Computed values

Task: estimate the r2SCAN meta-GGA result for orthorhombic RaCrN2 [Cmce].
Answer: mean Bader basin volume (Ra) 27.9 Å³, mean Bader basin volume (Cr) 8.8 Å³ and mean Bader basin volume (N) 16.0 Å³

Task: estimate the r2SCAN meta-GGA result for Ag3F4 [I-42d].
Answer: mean Bader basin volume (Ag) 16.0 Å³ and mean Bader basin volume (F) 11.6 Å³

Q: What does r2SCAN+U give for triclinic V2(PO4)(P2O7) [P-1]?
A: The mean Bader basin volume (V) is 7.4 Å³, the mean Bader basin volume (P) is 2.8 Å³ and the mean Bader basin volume (O) is 15.0 Å³.

Q: What does r2SCAN meta-GGA give for monoclinic TiNb5 [C2/m]?
A: The mean Bader basin volume (Ti) is 12.0 Å³ and the mean Bader basin volume (Nb) is 19.0 Å³.

Task: estimate the r2SCAN+rVV10 result for orthorhombic AuGe3Te4 [Imm2].
Answer: mean Bader basin volume (Au) 23.7 Å³, mean Bader basin volume (Ge) 19.5 Å³ and mean Bader basin volume (Te) 29.8 Å³

Task: estimate the r2SCAN+U result for CaPuV2O8 [I-4m2].
Answer: mean Bader basin volume (Ca) 11.2 Å³, mean Bader basin volume (Pu) 15.4 Å³, mean Bader basin volume (V) 7.5 Å³ and mean Bader basin volume (O) 15.2 Å³

Q: What does r2SCAN meta-GGA give for orthorhombic La3MoC3 [Cmcm]?
A: The mean Bader basin volume (La) is 22.2 Å³, the mean Bader basin volume (Mo) is 19.8 Å³ and the mean Bader basin volume (C) is 18.1 Å³.

Task: estimate the r2SCAN+rVV10 result for monoclinic Na3Bi2ScSe6 [C2/m].
Answer: mean Bader basin volume (Na) 9.6 Å³, mean Bader basin volume (Bi) 23.0 Å³, mean Bader basin volume (Sc) 11.1 Å³ and mean Bader basin volume (Se) 36.0 Å³

Q: What does r2SCAN+rVV10 give for rhombohedral BiAs [R3m]?
A: The mean Bader basin volume (Bi) is 27.9 Å³ and the mean Bader basin volume (As) is 27.8 Å³.

Task: estimate the r2SCAN meta-GGA result for orthorhombic Y2W3O12 [Pbcn].
Answer: mean Bader basin volume (Y) 12.8 Å³, mean Bader basin volume (W) 12.1 Å³ and mean Bader basin volume (O) 19.9 Å³

Q: What does r2SCAN meta-GGA give for Rb2KCuO2 [Pnnm]?
A: The mean Bader basin volume (Rb) is 27.0 Å³, the mean Bader basin volume (K) is 21.4 Å³, the mean Bader basin volume (Cu) is 24.5 Å³ and the mean Bader basin volume (O) is 18.3 Å³.

Task: estimate the r2SCAN meta-GGA result for orthorhombic Sr2PtZn [Amm2].
Answer: mean Bader basin volume (Sr) 22.4 Å³, mean Bader basin volume (Pt) 39.7 Å³ and mean Bader basin volume (Zn) 29.9 Å³

Task: estimate the r2SCAN meta-GGA result for tetragonal La2Pd2Pt5Sb [P4/mbm].
Answer: mean Bader basin volume (La) 18.9 Å³, mean Bader basin volume (Pd) 15.4 Å³, mean Bader basin volume (Pt) 20.5 Å³ and mean Bader basin volume (Sb) 20.7 Å³

Q: What does r2SCAN+rVV10 give for monoclinic K2PbZn2Se4 [C2/m]?
A: The mean Bader basin volume (K) is 22.4 Å³, the mean Bader basin volume (Pb) is 24.6 Å³, the mean Bader basin volume (Zn) is 14.4 Å³ and the mean Bader basin volume (Se) is 36.6 Å³.

Task: estimate the r2SCAN+U result for MnTeO4 [P21/c].
Answer: mean Bader basin volume (Mn) 10.1 Å³, mean Bader basin volume (Te) 8.8 Å³ and mean Bader basin volume (O) 13.1 Å³

Task: estimate the r2SCAN meta-GGA result for orthorhombic V12AlSn3 [Pmmm].
Answer: mean Bader basin volume (V) 13.5 Å³, mean Bader basin volume (Al) 15.8 Å³ and mean Bader basin volume (Sn) 23.1 Å³